Computed values

PBEsol predicts that trigonal Ti-Mo-Al compound TiMoAl [P3m1] (constrained to the TiCoAl lattice) has an average DOS within approximately ±0.2 eV of the Fermi level of 1.095 states/eV per atom and a Fermi-surface average of v<sub>F</sub> of 2.296 10⁵ m/s.
PBEsol gives rhombohedral ditungsten nitride [R-3m] an average DOS within approximately ±0.2 eV of the Fermi level of 0.541 states/eV per atom and a Fermi-surface average of v<sub>F</sub> of 4.104 10⁵ m/s.